Calculated properties

MnZr5 (space group No. 65) | r2SCAN | rigidity modulus 46.5 GPa | elastic modulus (E) 122 GPa | Poisson's ratio ν 0.31 | crystallographic density Dx 6.72 g cm⁻³ | bulk modulus 106 GPa | universal anisotropic index 0.30
Sc2AuZn (space group P4/mmm) | r2SCAN | rigidity modulus 50.4 GPa | elastic modulus (E) 129 GPa | Poisson's ratio ν 0.28 | crystallographic density Dx 7.76 g cm⁻³ | bulk modulus 97.1 GPa | universal anisotropic index 0.67
CuNi2PtSc4 (space group No. 166) | r2SCAN | rigidity modulus 49.6 GPa | elastic modulus (E) 131 GPa | Poisson's ratio ν 0.32 | crystallographic density Dx 7.01 g cm⁻³ | bulk modulus 119 GPa | universal anisotropic index 0.00
CaMgPtSn (space group Cmc21) | r2SCAN | rigidity modulus 35.2 GPa | elastic modulus (E) 90.4 GPa | Poisson's ratio ν 0.28 | crystallographic density Dx 7.08 g cm⁻³ | bulk modulus 68.4 GPa | universal anisotropic index 0.44
GaLa2NiSe5 (space group No. 36) | r2SCAN | rigidity modulus 28.5 GPa | elastic modulus (E) 72.3 GPa | Poisson's ratio ν 0.27 | crystallographic density Dx 5.97 g cm⁻³ | bulk modulus 48.9 GPa | universal anisotropic index 0.50
GeHfTe (space group No. 129) | r2SCAN+rVV10 | rigidity modulus 41.8 GPa | elastic modulus (E) 98.4 GPa | Poisson's ratio ν 0.18 | crystallographic density Dx 9.17 g cm⁻³ | bulk modulus 34.7 GPa | universal anisotropic index 3.2 [measured: density = 9.88 g/cm³ (tetragonal, X-ray density)]
Sr4Zn (space group No. 139) | r2SCAN | rigidity modulus 9.6 GPa | elastic modulus (E) 24.0 GPa | Poisson's ratio ν 0.25 | crystallographic density Dx 3.09 g cm⁻³ | bulk modulus 15.9 GPa | universal anisotropic index 0.52
Ga3ScZn2 (space group No. 65) | r2SCAN | rigidity modulus 51.5 GPa | elastic modulus (E) 129 GPa | Poisson's ratio ν 0.25 | crystallographic density Dx 6.55 g cm⁻³ | bulk modulus 85.2 GPa | universal anisotropic index 0.04
Au3Mg2Y (space group No. 164) | r2SCAN | rigidity modulus 28.6 GPa | elastic modulus (E) 77.1 GPa | Poisson's ratio ν 0.35 | crystallographic density Dx 10.2 g cm⁻³ | bulk modulus 82.6 GPa | universal anisotropic index 1.1
Ca2PdPt3Ga4 (space group P-4m2) | r2SCAN | rigidity modulus 21.0 GPa | elastic modulus (E) 59.1 GPa | Poisson's ratio ν 0.41 | crystallographic density Dx 9.35 g cm⁻³ | bulk modulus 102 GPa | universal anisotropic index 2.0
In2Pd3PtY2 (space group No. 156) | r2SCAN | rigidity modulus 35.6 GPa | elastic modulus (E) 96.8 GPa | Poisson's ratio ν 0.36 | crystallographic density Dx 9.47 g cm⁻³ | bulk modulus 114 GPa | universal anisotropic index 0.05
AlIn3Pd4 (space group No. 123) | r2SCAN | rigidity modulus 41.8 GPa | elastic modulus (E) 114 GPa | Poisson's ratio ν 0.36 | crystallographic density Dx 9.94 g cm⁻³ | bulk modulus 140 GPa | universal anisotropic index 1.1